[BEEF-vdW] Au2CuSn4 in #166: atomic volume = 24.4 Å³ per atom
[HISS] CaZrN2 in #166: calculated energy gap = 1.95 eV
[PET-OMat-S (machine-learned potential)] TiFePb in #194 (remark: not the ground state): atomic volume = 17.2 Å³ per atom
[DFT (PBEsol)] A15 V3Pt in Pm-3n: N(E) within ~0.2 eV of E_F = 1.427 states/eV per atom
[r2SCAN meta-GGA] In3Sn4 in #12, at the lattice parameters of Au3Sn4: N(E) within ~0.2 eV of E_F = 0.411 states/eV per atom
[SOGGA] In5N2As2Sb in #160, -2% strain applied along the [0001] axis: calculated energy gap = 0.00 eV
[rev-vdW-DF2] Sn2HfF8 in #12, -0.75% equibiaxial strain in (001): maximum first-shell Hf–neighbour separation r_max = 2.010 Å, lattice strain perpendicular to the (001) planes = 1.169 %
[HSE06 hybrid DFT] Hf2CoCu3Al2 in #156, uniaxially strained by +1.6% along [11-20], zero transverse strain: calculated energy gap = 0.00 eV